crystal, symmetry, method, remark, enthalpy of formation [eV atom⁻¹]
In₄P₂AsSb, No. 8, WC, doubtful: it includes the strain energy of another functional's geometry, -0.14
Ti₂ZrWSi₄, No. 6, r2SCAN+rVV10, doubtful: it includes the strain energy of another functional's geometry, -0.60